Simulation summary

compound; symmetry; system; method; remark; result
Ir atom dissolved interstitially in amorphous TiSi2O6; -; q = +1, average of the lowest-energy sites of the cells; DFT (r2SCAN); "this method missed its lab check; a learned potential made the glass"; nearest-neighbour distance from Ir 1.99 Å
silicon (Si); Fd-3m, No. 227; Ir_Si at the 90° Shockley partial, Burgers vector 1/6⟨112⟩, line along ⟨110⟩, glide plane (111), core structure: glide set, with the single-period reconstruction, one defect per 15.4 Å of line; DFT (r2SCAN); -; "nearest-neighbor distance of Ir at the dislocation core, charge state -1 2.28 Å; Loewdin partial charge of the iridium atom at the dislocation core, for overall defect charge -1 0.16 e; distance of the lowest-energy site from the dislocation core centre, charge state -1 0.8 Å; Voronoi excess volume, before segregation, of its most favourable core site at charge -1 0.0 %"